formula & space group & case & functional & E_strain [meV atom⁻¹] & ⟨σ∥⟩ (tension positive) [GPa] \\
\hline
MgSeO4 & I-4 & +1.5% biaxial strain in the (001) plane & r2SCAN & 0.403 & 0.233 \\
CuAg₂C₃N₃S₃ & Cm, No. 8 & +1.2% (001) biaxial strain & PBEsol & 0.900 & 0.601 \\